Computed values

tetragonal Ba₃Lu₂O₆ (I4/mmm) was studied in LAK (remark: doubtful: the cell isn't fully relaxed), where its formation energy per atom equals -3.3 eV per atom.
Within DFT-r2SCAN, tetragonal Al₂Co₄CrMn (P4/mmm) is found to have a mean atomic volume of 11 Å³/atom.
Within DFT-r2SCAN, tetragonal InSb₂Zn₂ (I4/mmm) (+2.4% biaxial strain parallel to (110)) is found to have a computed E_gap of 0.0 eV.
Zr2Nb3CrN6 (P3m1) (no spin) was studied in WC, where its density of electronic states g(E) within roughly 0.4 eV on either side of the Fermi level equals 0.487 states/eV per atom.
tetragonal Cd₅Sc₄Ti (P4/mmm) (+0.5% biaxial strain parallel to (110)) was studied in DFT-PBEsol, where its lattice parameter a equals 3.455 Å, its lattice parameter c equals 17.31 Å, its density equals 6.348 g/cm³, its average nearest-neighbor distance ⟨dNN⟩ equals 2.974 Å, its minimum first-shell distance around Cd equals 2.893 Å and its distance from Cd to its farthest first-shell neighbor equals 3.532 Å.
Within DFT-PBEsol, orthorhombic perovskite O₃PbZr (Pbam) is found to have an average electron effective mass of 0.36 m_e.
Within DFT-HSE06, tetragonal CdP₂Si (I4̄2d) (ε_[110] = -0.8%, uniaxial) is found to have a lattice parameter a of 5.671 Å, a lattice parameter c of 10.54 Å, a density of 3.969 g/cm³, an average nearest-neighbor distance ⟨dNN⟩ of 2.329 Å, a minimum first-shell distance around Cd of 2.559 Å and a distance from Cd to its farthest first-shell neighbor of 2.566 Å. Experiment gives unstrained CdP2Si (I-42d) a = 5.678 Å. Experiment gives unstrained CdP2Si (chalcopyrite, I-42d) a density of 3.97 g/cm³ (pycnometric).
Within r²SCANh, monoclinic ordered Tl₂CSe₀.₅S₂.₅ (C2) is found to have a computed E_gap of 2.5 eV.
Within PBE0, Cd3Zn3S2Te4 (Pm) is found to have a computed lowest direct bandgap of 1.815 eV.
Within DFT-PBEsol, trigonal C₈Hf₄MoSi₃ (P3m1) is found to have a computed E_gap of 0.0 eV.
tetragonal AuWZr₂ (P4/mmm) was studied in MACE-MPA-0 (machine-learned potential), where its shear modulus (VRH average) equals 51.96 GPa, its Hill Young's modulus EH equals 137.0 GPa, its C11 equals 226.0 GPa, its C12 equals 109.2 GPa, its C13 equals 90.71 GPa and its C33 equals 140.3 GPa.
Within DFT-HSE06, monoclinic ClI₅K₂Na₄ (C2/m) (shear strain of +3.6% between the [010] and [001] directions) is found to have an average electron effective mass of 0.32 m_e.
tetragonal MgPt₃ (I4/mmm) was studied in TM, where its density of electronic states g(E) within roughly 0.2 eV on either side of the Fermi level equals 1.111 states/eV per atom and its mean Fermi speed equals 2.543 10⁵ m/s.
Within DFT-PBEsol, tetragonal GePt₃Sc (P4mm) (cell parameters taken from YPt₃Ge) is found to have a compression modulus of 127 GPa.
tetragonal ordered Sn₀.₅Ge₀.₂₅Si₀.₂₅O₂ (I4̄) was studied in rigid-ion Morse (force field) (remark: without LO-TO splitting), where its highest Γ-point phonon frequency equals 884 cm-1.
Within BEEF-vdW, orthorhombic Co₄GeMn₃ (Cmmm) is found to have a total magnetic moment per atom of 1.6 μ_B/atom.
tetragonal CoFe₅Rh₂ (I4/mmm) (biaxially strained by -2.25% in the (001) plane, cell otherwise fixed) was studied in DFT-PBEsol, where its average nearest-neighbor distance ⟨dNN⟩ equals 2.470 Å, its minimum first-shell distance around Fe equals 2.470 Å and its distance from Fe to its farthest first-shell neighbor equals 2.470 Å.
YSCl (Pmmn) was studied in rev-vdW-DF2, where its formation energy per atom equals -2.4 eV per atom.
orthorhombic Al₄CoPt₂Rh (Cmmm) was studied in WC, where its density of electronic states g(E) within roughly 0.2 eV on either side of the Fermi level equals 0.321 states/eV per atom.
Within PET-OMAD-S (machine-learned potential), monoclinic Al₅Ni₃Pt₂ (C2/m) (-1.5% biaxial strain parallel to (001)) is found to have a total energy per atom referenced to zero strain of 5.529 meV atom⁻¹ and an average in-plane stress (tensile positive) of -4.710 GPa.
Within LAK, tetragonal Cl₅Cs₂Tl (I4mm) (ε_[110] = +0.75%, uniaxial) is found to have a harmonic average of the effective mass of holes over crystal directions of 2.067 m_e, a total energy per atom referenced to zero strain of 0.040 meV atom⁻¹ and a σ (uniaxial, tension positive) of 0.086 GPa.
tetragonal Ge₂HfPd₂ (I4/mmm) was studied in DFT-HSE06, where its density of electronic states g(E) within roughly 0.2 eV on either side of the Fermi level equals 0.353 states/eV per atom.
Within HISS+SOC, trigonal InNi₂PdSb (P3m1) (+3% biaxial strain parallel to (0001)) is found to have a mean atomic volume of 17 Å³/atom.
hexagonal CuKSe (P6₃/mmc) was studied in DFT-r2SCAN, where its computed E_gap equals 0.6 eV.
rhombohedral HgS₇Zn₆ (R3m) was studied in DFT-HSE06, where its computed lowest direct bandgap equals 2.006 eV.
Within mBJ, orthorhombic MgS₆Zn₅ (C222) is found to have an average electron effective mass of 0.28 m_e.
Within optB88-vdW, monoclinic AgCaPdSn₂ (C2) is found to have a density of electronic states g(E) within roughly 0.4 eV on either side of the Fermi level of 0.415 states/eV per atom.
Within rev-vdW-DF2, monoclinic ordered In₀.₅Ga₀.₅Cl₃ (C2) is found to have a mean atomic volume of 25 Å³/atom.
tetragonal AgHfTi (P4/mmm) was studied in v2-sregTM, where its density of electronic states g(E) within roughly 0.2 eV on either side of the Fermi level equals 0.475 states/eV per atom.
Within PET-OMAD-S (machine-learned potential), trigonal ordered BaAl₀.₅Ga₀.₅SnH (P3m1) (ε_[0001] = +2.25%, uniaxial) is found to have a mean atomic volume of 24 Å³/atom.
Within HSE12, Sr2Ag2PSb (P-6m2) (at 1.5 GPa) is found to have a computed E_gap of 0.6 eV.
Within MS-B86bl, B1 CTi is found to have a density of electronic states g(E) within roughly 0.2 eV on either side of the Fermi level of 0.134 states/eV per atom.